Compound & Symmetry & System & Functional & Result \\
\hline
lithium molybdenum oxide Li$_{4}$MoO$_{5}$ & C2/c, no. 15 & - & PBEsol & total magnetic moment per atom 0.00 Bohr magnetons per atom \\
barium iridium boride BaIr$_{3}$B$_{2}$ & P6/mmm, no. 191 & (10$\bar{1}$0) slab & PBE & E$_{vac}$ − E$_{F}$ 2.62 eV \\